At the LDA level, the neutral V_Ga defect (site 3 of 3) in AlGa5N5As in #143 (36-atom cell, from the pure elements) (remark: doubtful: it includes the strain energy of another functional's geometry) shows a defect formation energy of 7.01 eV. At the PBEsol level, the Ba-Sn-Al-In compound Ba6Sn3Al2In in #8 shows a volume of 42.5 Å³/atom. At the LDA level, the Sc_Ta defect (site 1 of 2) in strontium tantalum oxide (SrTa4O11) in #182 (1 in 8) (remark: doubtful: it includes the strain energy of another functional's geometry) shows a substitution energy of 4.38 eV. At the r²SCAN level, the (110) surface of Ga2V2O7 in C2/m (4.9 Å film) shows an ionization energy of 4.96 eV. According to optB88-vdW, B substituting for C (site 2 of 4) in Ta2Nb4MoC7 in R-3m (14.3% B) has a density of states within about 0.4 eV of the Fermi level of 0.405 states/eV per atom. According to optB88-vdW, the Al_Sn defect (site 1 of 3) in PtSn3S5Te3 in #8 (1 in 6) (remark: doubtful: it includes the strain energy of another functional's geometry) has a substitution energy of -1.37 eV. At the HSE06 level, stannite copper cadmium tin selenide in #121 shows a calculated gap between filled and empty levels of 0.620 eV. At the LDA level, the Ge_Mn defect in manganese aluminum in #221 (1 in 16) shows a density of states within about 0.4 eV of the Fermi level of 1.024 states/eV per atom, a spin polarisation near the Fermi level of -65.86 %, a net spin moment of the cell of 25.42 μB and a largest spin moment on one atom of 2.134 μB. According to rVV10, the (101) face of Mg-Ti compound MgTi in #129 (16.4 Å film) has a work function of 3.73 eV. According to PBEsol, the (110) face of V-Fe-Ga compound VFeGa in #107 (14.1 Å film) has a surface energy of 2.03 J/m2. At the HSE06 level, potassium lithium oxide (KLi7O4) in #215 shows a calculated band gap of 5.63 eV. At the PET-OMat-S (machine-learned potential) level, gallium aluminum nitride (GaAl4N5) in #87 shows a lowest optical phonon at the zone centre (negative if imaginary) of 222.8 cm⁻¹. At the PBEsol+DMFT level, the Rh-Ni-Cu-Ga compound RhNiCuGa in #216 shows a largest lasting moment of a d shell in the paramagnet of 0.067 μB, a largest instantaneous moment of a d shell of 1.134 μB and a mass enhancement of the quasiparticles of 1.203. According to r²SCAN, Zr substituting for U in UFeSi in Pnma (25% Zr) (remark: doubtful) has a spin polarisation near the Fermi level of 29.68 %, a net spin moment of the cell of 2.143 μB and a largest spin moment on one atom of 1.975 μB. At the rVV10 level, a (110) film of TiAuZn2 (about 9 Å thick, with Cd for the outermost Zn) shows a density of states within about 0.2 eV of the Fermi level of 0.600 states/eV per atom. At the r²SCAN level, the (110) surface of Ta8Ni in I4/mmm (13.5 Å film) shows a work function of 4.88 eV. At the PBEsol+SOC level, the (110) face of Co-Pt-Ni-Al compound Co2PtNiAl2 in #99 (3.9 Å film) (remark: doubtful: it includes the strain energy of another functional's geometry) shows a surface energy of 2.26 J/m2. According to HSE06, the (100) surface of Sc2NiIn2Sn4 in Cmmm (8.5 Å film) (remark: doubtful: it includes the strain energy of another functional's geometry) has a surface energy of 0.95 J/m2. According to rVV10, the S_Se defect (next to 1 Cr and 2 V) in vanadium chromium selenide (V3CrSe8) in #166 (1 in 16) has a density of states within about 0.4 eV of the Fermi level of 0.634 states/eV per atom, a spin polarisation near the Fermi level of -13.32 %, a net spin moment of the cell of 4.6 μB and a largest spin moment on one atom of 2.262 μB. According to PBEsol, AlIn3N2As2 (010) in #8 (9.1 Å film) has an electron affinity of 4.53 eV. At the LDA level, the Cr-Pt-Au compound Cr3Pt2Au3 in #65 (remark: not the ground state; doubtful: it includes the strain energy of another functional's geometry) shows an energy of formation of 0.30 eV/atom. At the HSE06 level, Zr3HfCN3 (110) in #99 (4.6 Å film) shows a density of states within about 0.2 eV of the Fermi level of 0.332 states/eV per atom. At the PBEsol level, the (110) face of Ti-Mo-Zn compound Ti5MoZn4 in #123 (4.5 Å film) shows a surface energy of 2.03 J/m2. At the PET-MAD-S 1.6 (machine-learned potential) level, the neutral Ru_Mg defect (10-fold site) in Mg-Y-Ru compound Mg3Y4Ru2 in #10 (36-atom cell, from the pure elements) shows a defect formation energy of 0.53 eV. According to HSE06, zirconium manganese germanide (ZrMnGe2) in #129 has a density of states within about 0.4 eV of the Fermi level of 0.338 states/eV per atom, a spin polarisation near the Fermi level of 4.38 % and a largest spin moment on one atom of 4.165 μB. According to N12, In8HgZnSb8Se2 in #8 (remark: doubtful: it includes the strain energy of another functional's geometry) has an energy of formation of -0.09 eV/atom. At the r²SCAN level, the (0001) surface of Ag3Zn3In in P63/m (7.0 Å film) shows a surface energy of 0.76 J/m2. According to GAM, the (100) face of hafnium tantalum germanide (Hf2TaGe2) in #127 (10.3 Å film) has a density of states within about 0.2 eV of the Fermi level of 0.762 states/eV per atom. At the r2SCAN+D3(BJ) level, Bi substituting for Ge in GeS2 in P42/nmc (1 in 8) shows a net spin moment of the cell of 1 μB and a largest spin moment on one atom of 0.191 μB. According to r2SCAN+SOC, a neutral Au-on-Mg antisite in Mg2Au2Ag in P4/mbm (30-atom cell) has a density of states within about 0.4 eV of the Fermi level of 0.281 states/eV per atom. At the PBEsol level, TaW3Mo4 in P2/m shows a bulk modulus of 288 GPa. At the HSE06 level, the In_Si defect in CsCl-type iron monosilicide (1 in 16) shows a substitution energy of 3.09 eV.